* wurtz-stannite Li2CdGeS4: r²SCAN+rVV10 bulk modulus 45 GPa